Simulation summary

ordered Mg2AsBr0.5Cl0.5 [P2/m, monoclinic] was studied in r²SCAN (remark: doubtful: it includes the strain energy of another functional's geometry), where its ΔE_mix vs. R-3m Mg2AsBr and R-3m Mg2AsCl equals 2.770 meV atom⁻¹.